First-principles data

Task: estimate the r2SCAN+rVV10 result for CuPtTe₄ (space group P2/m, No. 10).
Answer: nearest neighbours (Cu–Te) 2.59 Å and nearest neighbours (Pt–Te) 2.67 Å

Task: estimate the r2SCAN result for Ba₃GeO₄ (space group Pmn2₁, No. 31).
Answer: mean Bader basin volume (Ba) 24.9 Å³, mean Bader basin volume (Ge) 21.9 Å³ and mean Bader basin volume (O) 16.7 Å³

Q: What does r2SCAN+rVV10 give for C₃H₄KN₃OS₃ (space group P1̄, No. 2)?
A: The mean Bader charge (K) is 0.87 e, the mean Bader charge (C) is 0.75 e, the mean Bader charge (O) is -1.24 e, the mean Bader charge (N) is -1.31 e, the mean Bader charge (H) is 0.55 e and the mean Bader charge (S) is -0.04 e.

Task: estimate the r2SCAN result for SrCu2Al9 (space group I41/amd).
Answer: reflectance (450 nm) 74 %, reflectance (550 nm) 76 %, reflectance (633 nm) 79 % and reflectance (650 nm) 80 %

Q: What does r2SCAN give for YSc₂CuAl₃Ge₂ (space group Amm2, No. 38)?
A: The mean Bader basin volume (Y) is 15.4 Å³, the mean Bader basin volume (Sc) is 11.9 Å³, the mean Bader basin volume (Cu) is 23.6 Å³, the mean Bader basin volume (Al) is 13.4 Å³ and the mean Bader basin volume (Ge) is 29.4 Å³.

Task: estimate the r2SCAN+rVV10 result for AuAlAt₄ (space group I4̄, No. 82).
Answer: electron mass (in the ab plane) 0.18 m_e and electron mass (along c) 0.22 m_e

Task: estimate the r2SCAN result for La₃Pd₂Au₃ (space group Cmcm, No. 63).
Answer: states at the Fermi level 0.51 per eV per atom

Q: What does r2SCAN give for sodium tetrachloropalladate (Na₂PdCl₄) (space group P4/ncc, No. 130)?
A: The shear modulus is 8.8 GPa, the Young's modulus is 22.8 GPa, the Poisson ratio is 0.30, the density is 2.85 g/cm³, the hydrostatic bulk modulus is 19.3 GPa and the universal anisotropy index is 0.60.

Task: estimate the r2SCAN result for Cs2TcClF5 (space group I4mm).
Answer: theoretical band gap 2.71 eV

Task: estimate the r2SCAN result for La2Ni4AuSn3 (space group P-4m2).
Answer: plasma frequency 3.80 eV, rms Fermi velocity 3.81 ×10⁵ m/s, resistivity times mean free path 14.1 ×10⁻¹⁶ Ω m², lowest plasma frequency 2.60 eV, highest plasma frequency 4.27 eV and resistivity times mean free path along best axis 11.2 ×10⁻¹⁶ Ω m²

Task: estimate the HSE06 result for Cs₂KRuOF₅ (space group I4mm, No. 107).
Answer: theoretical band gap 3.33 eV

Q: What does r2SCAN give for Rb₂PdH₄ (space group P4₂/mnm, No. 136)?
A: The nearest neighbours (Pd–H) is 1.65 Å and the nearest neighbours (Rb–H) is 2.98 Å.

Task: estimate the r2SCAN result for Sr₆Mg₇H₂₆ (space group C2/m, No. 12).
Answer: electron density of states mass 1.9 m_e, effective density of conduction states at 300 K 6.5e+19 per cm³, distance to the next conduction band 0.14 eV, hole mass 1.9 m_e, hole density of states mass 4.1 m_e and effective density of valence states at 300 K 2.1e+20 per cm³

Task: estimate the r2SCAN result for ordered Ni₃In₀.₂Al₀.₈ (space group P4/mmm, No. 123).
Answer: states at the Fermi level 0.54 per eV per atom

Task: estimate the r2SCAN result for SrMnN₂ (space group Cmce, No. 64).
Answer: density 4.95 g/cm³

Q: What does r2SCAN give for Ba5Eu8Zn4O21 (space group I4/m)?
A: The electron mass (in the ab plane) is 18 m_e and the electron mass (along c) is 43 m_e.